Calculated properties

r2SCAN+rVV10 run on MgBeF4 (Cmcm) finished: volume = 10.3 Å³/atom